First-principles data

Within r2SCAN, LiPd₂Cd [Fm3̄m] is found to have a G of 31 GPa and a Young's modulus of elasticity of 85 GPa.
Within r2SCAN, TaNbCN [R3m] (spin polarization neglected) is found to have a G of 165 GPa and a Young's modulus of elasticity of 423 GPa.
Within PBE, KBaTa₂O₆ [Fm3̄m] is found to have a G of 108.7 GPa and a Young's modulus of elasticity of 273 GPa.
Ba2HfMoO6 [I4/mmm] was studied in r2SCAN+U, where its G equals 93.6 GPa and its Young's modulus of elasticity equals 238 GPa.
Eu₂Cu₂SiAs [Pc] was studied in r2SCAN, where its G equals 41 GPa and its Young's modulus of elasticity equals 103 GPa.
Within r2SCAN, ZrNiSi [P-62m] is found to have a G of 79 GPa and a Young's modulus of elasticity of 204 GPa.
Cu₃O₄ [C2/m] was studied in r2SCAN+rVV10, where its G equals 38 GPa and its Young's modulus of elasticity equals 105 GPa.
Within r2SCAN, ThCr2Si2-type SrRh₂As₂ is found to have a G of 32 GPa and a Young's modulus of elasticity of 84 GPa.